We ran RPBE on Ta diffusion along the Σ13 (31-40)[0001] symmetric tilt grain boundary in hcp Ru (remark: the same calculation in r2SCAN missed its lab check) and found that its migration barrier of the pair of substitutional Ta and a vacancy on Ru sites (along [0001]) is 1.66 eV and its migration barrier of the pair of substitutional Ta and a vacancy on Ru sites (along [5-720]) is 1.96 eV.